La2C (P-3m1, trigonal) (in the Y2C lattice) was studied in r2SCAN-L, where its DOS within ~0.2 eV of EF equals 0.506 states/eV per atom and its average Fermi velocity equals 2.705 10⁵ m/s.
Within PBEsol, Au4Sc2Mg2B (I4/mmm, tetragonal) is found to have a DOS within ~0.2 eV of EF of 0.560 states/eV per atom.
ZnLiSr (P4/nmm, tetragonal) (in the SrMgZn lattice) was studied in r2SCAN+D4, where its DOS within ~0.2 eV of EF equals 0.765 states/eV per atom.
Within PBEsol, PtTi2 (I4/mmm, tetragonal) is found to have a DOS within ~0.2 eV of EF of 0.599 states/eV per atom, an average Fermi velocity of 4.685 10⁵ m/s, a G_Hill of 79.71 GPa, a Hill-averaged Young's modulus of 207.9 GPa, an elastic stiffness coefficient c11 of 260.9 GPa and an elastic stiffness coefficient c12 of 144.0 GPa.
Within LDA, AlAgRu4Mo2 (R-3m, rhombohedral) (-3.6% strain along [0001], no Poisson relaxation) is found to have a DOS within ~0.2 eV of EF of 0.349 states/eV per atom.
AuMo (Cmme, orthorhombic) (in the NbAu lattice) was studied in BLYP (remark: doubtful), where its DOS within ~0.2 eV of EF equals 1.013 states/eV per atom.
Ti6O (P-31m, trigonal) (+2% (11-20) biaxial strain, out-of-plane dimension fixed) was studied in HSE06, where its DOS within ~0.2 eV of EF equals 0.485 states/eV per atom, its strain energy Es equals 12.94 meV atom⁻¹ and its half-trace of the in-plane stress tensor (compression negative) equals 6.623 GPa.
CoMo2P (Amm2, orthorhombic) (in the Ta2CoP lattice) was studied in HISS, where its DOS within ~0.2 eV of EF equals 0.222 states/eV per atom and its average Fermi velocity equals 3.264 10⁵ m/s.
Within LDA, Sc2CSe (P63/mmc, hexagonal) is found to have a DOS within ~0.2 eV of EF of 0.108 states/eV per atom.
Within MS0, Sn4CO (P2/m, monoclinic) is found to have a DOS within ~0.2 eV of EF of 0.291 states/eV per atom.
Ga2NbTa2 (P4/mbm, tetragonal) (in the Ta2NbSi2 lattice) was studied in r2SCAN, where its DOS within ~0.2 eV of EF equals 0.330 states/eV per atom.
Within PBEsol, PtIr5 (Cmmm, orthorhombic) (biaxial ε∥ = +2%, (001) plane) is found to have a DOS within ~0.2 eV of EF of 1.036 states/eV per atom, a strain energy Es of 20.88 meV atom⁻¹ and a half-trace of the in-plane stress tensor (compression negative) of 11.23 GPa.